DFT results

## a free-standing (111) film of 5 cation layers cut from polar orthorhombic (Pca21) HfO2, polar axis c, at +1.5% biaxial strain, bare
one-shot HSE06 on r2SCAN+rVV10 orbitals and geometries results
remark: not checked against measurements; the k-mesh can miss a band edge
ionisation energy (polarization's positive face): 6.02 eV
ionisation energy (polarization's negative face): 7.84 eV
electron affinity (polarization's positive face): 1.89 eV
electron affinity (polarization's negative face): 3.71 eV
calculated band gap (counting any surface states): 4.13 eV

## free-standing (0001)-cut membrane of corundum-structured Al2O3 (R-3c) comprising 8 cationic layers, planes indexed using lattice constants 4.8, 4.8, 13.0 Å, after adsorption of 2 H2O on each face of the 20 Å² cell
one-shot HSE06 on r2SCAN+rVV10 orbitals and geometries results
remark: this method missed its lab check; some molecules are loosely bound and turn easily; sensitive to the arrangement of H; the k-mesh can miss a band edge
ionisation energy (from the bulk band edge, mean of both faces): 8.18 eV

## a free-standing (-101) film of 8 cation layers cut from monoclinic (P21/c) Hf0.5Zr0.5O2, Hf and Zr in alternate planes, with 3 HF taken up on each face per 35 Å² cell
r2SCAN+rVV10 results
remark: not checked against measurements; sensitive to the arrangement of H; the k-mesh can miss a band edge
ionisation energy (mean of both faces): 8.07 eV
electron affinity (mean of both faces): 3.73 eV
calculated band gap (counting any surface states): 4.34 eV

## vacuum-separated ZrO2 (-101) slab containing 8 cation layers and constructed from the monoclinic structure (space group P21/c), with 1 adsorbed H2O per face in a 35 Å² surface unit cell
r2SCAN+rVV10 results
remark: not checked against measurements; sensitive to the arrangement of H; the k-mesh can miss a band edge
ionisation energy (mean of both faces): 6.99 eV
electron affinity (mean of both faces): 2.73 eV
calculated band gap (counting any surface states): 4.26 eV

## isolated TiO2(001) slab of 8 cation layers cleaved from bulk anatase (I41/amd), clean surface
HSE06 on r2SCAN+rVV10 geometries results
remark: this method missed its lab check; the k-mesh can miss a band edge
ionisation energy (from the bulk band edge, mean of both faces): 7.93 eV

## unsupported (11-20) nanosheet of 6 cation layers taken from the wurtzite polymorph of ZnO (P6_3mc), clean surface
r2SCAN+rVV10 results
remark: the same calculation in HSE06 missed its lab check; the k-mesh can miss a band edge
ionisation energy (from the bulk band edge, mean of both faces): 6.30 eV

## unsupported (10-10) nanosheet of 6 cation layers taken from the wurtzite polymorph of GaN (P6_3mc), in-plane lattice constants optimized, areas taken before relaxation, unpassivated
one-shot HSE06 on r2SCAN+rVV10 orbitals and geometries results
remark: not checked against measurements; the k-mesh can miss a band edge
ionisation energy (mean of both faces): 6.51 eV
electron affinity (mean of both faces): 3.64 eV
calculated band gap (counting any surface states): 2.87 eV